Computed values

r2SCAN gives interstitial H in amorphous InGaZnO4 of low density (5.53 g/cm³) (charge -1, as a hydroxyl whose O is bonded to In at 2.18 Å, In at 2.40 Å, In at 2.40 Å, with the next O 1.82 Å from H) (remark: a learned potential made the glass; this method's wavenumbers just missed their lab check) a harmonic O-H stretching frequency of 3276 1/cm, a R_O-H of 0.989 Å and a Bader atomic charge of H of 0.61 e.